First-principles data

Compound; Symmetry; Theory; Remark; Result
tetragonal Zn5Au4Ag; P4/mmm; r²SCAN; -; "modulus of elasticity in shear 22.4 GPa; Young's modulus 63.6 GPa; Poisson ratio 0.42; density 13 g/cc; bulk modulus of elasticity 130 GPa; universal anisotropy index (5G_V/GR + KV/KR − 6) 13"
Mn2Ni3IrGa2; P-4m2; r²SCAN; metallic, and in good metals electrons carry most of the heat; "B/G 3.12; longitudinal elastic wave velocity (vl) 5.00 km/s; transverse acoustic velocity 2.37 km/s; mean sound speed 2.67 km/s; Debye temperature θD 341 K; minimum lattice thermal conductivity 1.0 W/(m·K)"
monoclinic CmTaO4; C2/c; HSE; -; "computed smallest valence-to-conduction band separation at the same k-point 5.53 eV; computed E_gap with SO coupling 4.88 eV"
hexagonal Zn3AgLa; P63/mmc; r²SCAN; -; "La 5d orbital occupancy per atom 3.1; centre of gravity of the occupied La 5d states with respect to the Fermi energy -1.84 eV; La 4f orbital occupancy per atom 0.1; centre of gravity of the occupied La 4f states with respect to the Fermi energy -1.45 eV; Ag 4d orbital occupancy per atom 9.8; centre of gravity of the occupied Ag 4d states with respect to the Fermi energy -5.25 eV"